First-principles data

Compound  Space group  Case  Functional  Remark  Highest Γ-point phonon frequency [cm^-1]
ZnPd2Cu  Fm-3m  (110)-plane biaxial strain: +0.8%  HSE  without LO-TO splitting  207
SrMgZnGa2  I-4m2  -  HSE  without LO-TO splitting  239
Ni3Ag  Pm-3m  on the lattice of Ni3In  GGA-PBEsol  without LO-TO splitting  241
Mo3WO12  P1  (001)-plane biaxial strain: +1.5%  r²SCAN  without LO-TO splitting  1038
CuHg2AlTe4  I-42m  -  r²SCAN  without LO-TO splitting  292
Ta2W4Ti  R-3m  -  r²SCAN  without LO-TO splitting  275
BaSrLi4  Immm  -  r²SCAN  without LO-TO splitting  287
MoFe2Al  Fm-3m  -  r²SCAN  not the ground state; doubtful; without LO-TO splitting  333